DFT results

Crystal; Symmetry; observed; Functional; Result
LiCaAlN2; P21/c; -; r2SCAN+rVV10; "density 3.00 g/cm³; energy above competing phases -27 meV/atom; cohesive energy 4.71 eV/atom"
CoInCl₃; Pnma; -; r2SCAN+U; "density 3.98 g/cm³; energy above competing phases 119 meV/atom"
CdVO₃; Pnma; -; r2SCAN+rVV10; "density 5.31 g/cm³; energy above competing phases 1 meV/atom; cohesive energy 5.12 eV/atom"
Cr2OsO6; P42/mnm; -; r2SCAN; "density 7.15 g/cm³; energy above competing phases -34 meV/atom; cohesive energy 5.45 eV/atom; states at Fermi level 0.05 per eV per atom"
Y₈Ge₃I₈; R3̄m; -; PBE; "density 4.61 g/cm³; energy above competing phases 21 meV/atom; cohesive energy 4.09 eV/atom; states at Fermi level 0.58 per eV per atom"
Gd₂CuAl; Fm3̄m; -; PBE; "density 7.21 g/cm³; energy above competing phases 61 meV/atom; cohesive energy 3.85 eV/atom; states at Fermi level 0.99 per eV per atom"
Ba₄N₂Se; P2/m; -; r2SCAN; "density 4.86 g/cm³; cohesive energy 3.93 eV/atom"
CaGeO3 perovskite; Pnma; density = 5.17 g/cm³ (perovskite); r2SCAN; "density 5.15 g/cm³; energy above competing phases 65 meV/atom; cohesive energy 5.37 eV/atom"
Ti₅Al₈; C2/m; -; r2SCAN; "density 3.62 g/cm³; cohesive energy 4.38 eV/atom; states at Fermi level 0.53 per eV per atom"
Rb2NaLaAs2; Ibam; -; r2SCAN; "density 3.67 g/cm³; energy above competing phases 30 meV/atom; cohesive energy 2.93 eV/atom"
WOsB₆; Imm2; -; PBE; "density 10.63 g/cm³; energy above competing phases 25 meV/atom; cohesive energy 7.02 eV/atom; states at Fermi level 0.19 per eV per atom"
ThHf₂O₆; P321; -; r2SCAN+rVV10; "density 10.58 g/cm³; cohesive energy 7.88 eV/atom"
K₂TlInTe₄; I4̄2m; -; r2SCAN+rVV10; "density 5.52 g/cm³; energy above competing phases 4 meV/atom; cohesive energy 2.88 eV/atom"
CsV₂O₅; Pna2₁; CsV2O5 (monoclinic, P21/c): density = 3.87 g/cm³; r2SCAN+U; "density 4.17 g/cm³; energy above competing phases 21 meV/atom"
ordered CsSr₀.₅Ca₀.₅Bi; Pccm; -; r2SCAN+rVV10; "density 4.80 g/cm³; energy above competing phases 3 meV/atom; cohesive energy 2.71 eV/atom"
LaMn₂B₂; I4/mmm; -; PBE; "density 6.24 g/cm³; cohesive energy 5.17 eV/atom; states at Fermi level 0.42 per eV per atom"